We ran HSE12s on ordered Pt₅Si₀.₅Ge₀.₅ (space group P1̄) (remark: doubtful: the cell and its end members may not have kept one structure) and found that its excess enthalpy over a mechanical mixture of C2/m Pt₅Ge and C2/m Pt₅Si is 2.157 meV/atom.